Computed values

According to PBE, rhombohedral SrCaO2 (space group R-3m) has a harmonic average of the effective mass of holes over crystal directions of 0.868 m₀, a Hill shear modulus of 64.71 GPa, an isotropic Young's modulus in the Voigt–Reuss–Hill (VRH) scheme of 158.4 GPa, a single-crystal elastic constant C11 of 179.0 GPa and a single-crystal elastic constant C12 of 53.60 GPa.
At the PBEsol level, orthorhombic perovskite sodium zinc fluoride (+3% isotropic strain within the (001) plane) (remark: doubtful) shows a harmonic average of the effective mass of holes over crystal directions of 1.596 m₀.
At the PBEsol level, alpha-aluminum arsenate (remark: doubtful) shows a harmonic average of the effective mass of holes over crystal directions of 4.029 m₀.
According to PBEsol, rhombohedral InBPSb (space group R3m) (under 3 GPa) has a harmonic average of the effective mass of holes over crystal directions of 0.173 m₀, a Hill shear modulus of 47.27 GPa, an isotropic Young's modulus in the Voigt–Reuss–Hill (VRH) scheme of 120.7 GPa, a single-crystal elastic constant C11 of 157.7 GPa and a single-crystal elastic constant C12 of 52.21 GPa.
According to PBE, YAlN2 (space group P3m1) has a harmonic average of the effective mass of holes over crystal directions of 1.755 m₀.
According to LDA, tetragonal K3TaO8 (space group I-42m) (-1.5% isotropic strain within the (001) plane) (remark: doubtful) has a harmonic average of the effective mass of holes over crystal directions of 3.406 m₀.
According to PBEsol, rhombohedral Ge2Si3 (space group R3m) has a harmonic average of the effective mass of holes over crystal directions of 0.148 m₀.
At the PBEsol level, trigonal AlBNP (space group P3m1) (-1% isotropic strain within the (0001) plane) shows a harmonic average of the effective mass of holes over crystal directions of 0.392 m₀, a strain energy per atom of 3.231 meV/atom and a mean in-plane normal stress in the tension-positive convention of -4.538 GPa.
According to GLLB-SC, orthorhombic Pb2HfSnS6 (space group Pmm2) (remark: doubtful) has a harmonic average of the effective mass of holes over crystal directions of 0.612 m₀.
According to LDA, Pb2SrCaTi4O12 (space group I4/mmm) (remark: doubtful) has a harmonic average of the effective mass of holes over crystal directions of 1.269 m₀.
According to mBJ, rhombohedral Zn2SnSiO6 (space group R3) (-2.4% isotropic strain within the (0001) plane) (remark: doubtful) has a harmonic average of the effective mass of holes over crystal directions of 2.132 m₀.
At the r2SCAN level, tetragonal RbLiMgF4 (space group P4/mmm) (under 8 GPa) shows a harmonic average of the effective mass of holes over crystal directions of 2.427 m₀.